First-principles data

We ran HSE06 on In on Hf's site next to N on O's site in monoclinic HfO2 (P21/c) (charge +1, spin 1/2, on the O site with 3 Hf at a mean 2.08 Å, about C1 symmetry, nucleus: O with 3 Hf at 2.07 to 2.16 Å, 2.59 Å from the atom with the most spin) and found that its principal component of A(¹⁷O) with the smallest absolute value is -0.87 MHz, its ¹⁷O principal hyperfine coupling constant (middle by magnitude) is -1.28 MHz, its ¹⁷O HFC principal value A_ii (greatest in magnitude) is -17.6 MHz and its core-polarisation term of the isotropic ¹⁷O HFCC is 4.44 MHz.